Calculated properties

| crystal | space group | case | theory | remark | result |
|---|---|---|---|---|---|
| monoclinic HfO2 | P21/c | S on O's site next to Ta on Hf's site, charge 0, spin 1/2, on the O site with 3 Hf at a mean 2.08 Å, about C1 symmetry, nucleus: S with 1 Ta at 2.32 Å, 2 Hf at 2.38 to 2.53 Å and 1 O at 2.66 Å, part of the defect, 2.32 Å from the atom with the most spin | DD-PBE0 on HSE06 geometries | - | Voronoi spin population of the atom 0.032 electrons |
| sinoite (disilicon dinitride oxide) | - | point defect Co_Si, charge -2, spin 3/2, about C1 symmetry, nucleus: Si with 1 O at 1.56 Å and 3 N at 1.74 to 1.75 Å, 3.13 Å from the atom with the most spin | r²SCAN on HSE06 geometries | - | Voronoi spin population of the atom 0.009 electrons |
| hexagonal lanthanum(III) oxide | P-3m1 | nearest-neighbor Al_La–Sr_La pair, charge 0, spin 1/2, about C1 symmetry, nucleus: La with 7 O at 2.33 to 2.70 Å, 2.63 Å from the atom with the most spin | DD-PBE0 on HSE06 geometries | a lower, rearranged state exists | Voronoi spin population of the atom 0.013 electrons |
| beta-trisilicon tetranitride | P6_3/m | nearest-neighbor Hf_Si–Va_N pair, charge -2, spin 1/2, on the N site with 3 Si at a mean 1.74 Å, about Cs symmetry, nucleus: Si with 4 N at 1.68 to 1.76 Å, 3.06 Å from the atom with the most spin | r²SCAN on HSE06 geometries | - | Voronoi spin population of the atom 0.058 electrons |
| monoclinic zirconium oxide | P2_1/c | nearest-neighbor Si_Zr–Ti_Zr pair, charge +1, spin 1/2, about C1 symmetry, nucleus: Si with 4 O at 1.64 to 1.68 Å, part of the defect, 2.83 Å from the atom with the most spin | r²SCAN on HSE06 geometries | a lower, rearranged state exists | Voronoi spin population of the atom -0.005 electrons |
| aluminium nitride | - | point defect Ni_Al, charge +1, spin 1, about C3v symmetry, nucleus: Ni with 4 N at 1.89 to 1.93 Å, part of the defect and with the most spin | HSE | may be spin-contaminated | Voronoi spin population of the atom 1.649 electrons; atomic s spin population ρs (PAW sphere) 0.006 electrons; atomic p spin population ρp (PAW sphere) 0.040 electrons; Nd↑ − Nd↓ in the atom's PAW sphere 1.533 electrons |
| gallium(III) phosphide | - | nearest-neighbor N_P–Va_Ga pair, charge -2, spin 1/2, about C1 symmetry, nucleus: Ga with 4 P at 2.34 to 2.38 Å, 2.34 Å from the atom with the most spin | HSE | - | Voronoi spin population of the atom 0.006 electrons; atomic s spin population ρs (PAW sphere) -0.003 electrons; atomic p spin population ρp (PAW sphere) -0.002 electrons; Nd↑ − Nd↓ in the atom's PAW sphere 0.007 electrons |
| germanium | - | point defect Cu_Ge, at the measured lattice, charge 0, spin 1/2, about Cs symmetry, nucleus: Ge with 1 Cu at 2.36 Å and 3 Ge at 2.43 to 2.48 Å, 2.36 Å from the atom with the most spin, mean of 2 alike | HSE | probably depends on the cell's size; sensitive to the k-mesh | Voronoi spin population of the atom 0.136 electrons; atomic s spin population ρs (PAW sphere) 0.013 electrons; atomic p spin population ρp (PAW sphere) 0.074 electrons; Nd↑ − Nd↓ in the atom's PAW sphere 0.001 electrons |
| HfSiO4 | I41/amd | Si on Hf's site next to Si on Hf's site, charge +1, spin 1/2, about C1 symmetry, nucleus: Hf with 8 O at 1.98 to 2.35 Å, 2.35 Å from the atom with the most spin | r²SCAN on HSE06 geometries | - | Voronoi spin population of the atom -0.009 electrons |
| bixbyite indium sesquioxide | - | nearest-neighbor N_O–Zn_In pair, charge -1, spin 1/2, on the In site with 6 O at a mean 2.19 Å, about C1 symmetry, nucleus: In with 1 N at 2.16 Å and 5 O at 2.18 to 2.24 Å, 2.16 Å from the atom with the most spin | DD-PBE0 on HSE06 geometries | - | Voronoi spin population of the atom -0.004 electrons |
| hafnium zirconate | Pc | point defect W_Hf, polar orthorhombic phase, Hf and Zr in alternate (001) planes, charge 0, spin 1, about C1 symmetry, nucleus: Hf with 7 O at 2.05 to 2.25 Å, 3.53 Å from the atom with the most spin | HSE | - | Voronoi spin population of the atom 0.003 electrons; Nd↑ − Nd↓ in the atom's PAW sphere 0.002 electrons |
| rutile titania | P4_2/mnm | point defect Mo_Ti, charge 0, spin 1, about C2h symmetry, nucleus: Ti with 6 O at 1.93 to 2.00 Å, 3.59 Å from the atom with the most spin, mean of 2 alike | DD-PBE0 on HSE06 geometries | - | Voronoi spin population of the atom 0.021 electrons |
| 4H-carborundum | - | nearest-neighbor Mg_Si–Ti_Si pair, 4H polytype, charge -1, spin 1/2, on the quasi-cubic site of Si and the quasi-cubic site of Si, about C1 symmetry, nucleus: Si with 4 C at 1.85 to 1.88 Å, 1.85 Å from the atom with the most spin | HSE | - | Voronoi spin population of the atom 0.002 electrons; atomic s spin population ρs (PAW sphere) -0.003 electrons; atomic p spin population ρp (PAW sphere) -0.006 electrons; Nd↑ − Nd↓ in the atom's PAW sphere 0.010 electrons |
| elemental silicon | - | nearest-neighbor Pt_Si–Se_Si pair, charge 0, spin 1, about C3v symmetry, nucleus: Pt with 3 Si at 2.31 to 2.32 Å and 1 Se at 2.50 Å, part of the defect and with the most spin | HSE | the ground state is unsure; sensitive to the k-mesh | Voronoi spin population of the atom 0.501 electrons; atomic s spin population ρs (PAW sphere) -0.003 electrons; atomic p spin population ρp (PAW sphere) 0.055 electrons; Nd↑ − Nd↓ in the atom's PAW sphere 0.150 electrons |
| rutile SnO2 | P42/mnm | N on O's site next to N on O's site, charge +2, spin 1, about C1 symmetry, nucleus: Sn with 5 O at 2.01 to 2.06 Å and 1 N at 2.34 Å, 2.34 Å from the atom with the most spin | HSE | - | Voronoi spin population of the atom 0.033 electrons; atomic s spin population ρs (PAW sphere) 0.011 electrons; atomic p spin population ρp (PAW sphere) 0.016 electrons; Nd↑ − Nd↓ in the atom's PAW sphere 0.014 electrons; atomic f spin population ρf (PAW sphere) 0.003 electrons |
| gallium(III) arsenide | - | nearest-neighbor B_Ga–Va_Ga pair, charge 0, spin 3/2, about Cs symmetry, nucleus: As with 3 Ga at 2.45 to 2.46 Å, 4.33 Å from the atom with the most spin | r²SCAN on HSE06 geometries | the ground state is unsure | Voronoi spin population of the atom 0.540 electrons |